Computed values

Ba$_2$NiO$_6$Te (Fm-3m), ion: O, by: vacancy, directions: 1 / r2SCAN (on a learned potential's structures, which DFT didn't relax again where its forces were small, with any size correction from that potential's own relaxations) / O vacancy migration barrier along the lowest-energy path 1.70 eV
BrCl$_2$V (P-1) / r2SCAN+U / magnetic moment per atom 0.00 μB per atom
CoAlSi (Pnma) / r²SCAN / maximum magnetic moment on an individual atom 0.27 μ_B / volume magnetization μ$_{0M}$ 0.07 T / abs((N_↑ − N_↓)/(N_↑ + N_↓)) at E$_F$ 50 % / min(E$_{non}$-FM) − E$_{FM}$ 10 meV per magnetic atom
KMo$_4$O$_{12}$ (Cmm2) / r2SCAN+rVV10 / atomic volume 15.4 Å3/atom